Calculated properties

- (10-10)-oriented Cu1 In1 Lu1 surface in P-62m, 6.3 Å slab: r2SCAN mean density of states in a window of roughly ±0.2 eV centred on E_F 0.842 states/eV per atom
- Al1 Co2 Ru1, slab cut parallel to the (110) plane, thickness ≈ 8 Å: PBEsol magnetization M 0.91 μB/atom